Crystal & Symmetry & Method & Density of states within about 0.2 eV of the Fermi level [states/eV per atom] \\
\hline
AlTiSi & P$\bar{6}$2m & AM05 & 0.825 \\